r2SCAN+SOC run on A15 AuNb3, Sb on the Nb site, 4.17% Sb doping finished: DOS near EF (about ±0.4 eV) = 1.024 states/eV per atom
PET-OMAD-S (machine-learned potential) run on HgCu2Rh3Mg15 [C2/m, No. 12] finished: enthalpy of formation = -0.16 eV atom⁻¹
r2SCAN run on Sn2Sc6O [Fm-3m, No. 225], neutral Sc vacancy, periodic cell with 36 atoms finished: DOS near EF (about ±0.4 eV) = 1.091 states/eV per atom
r2SCAN run on La2Mg5Ca (100) [I4/mmm, No. 139], 9.9 Å slab (remark: doubtful: the cells may differ in a second way, such as a distortion that only some of them made, so their differences needn't come from the stated change) finished: surface energy per unit area = 0.74 J/m^2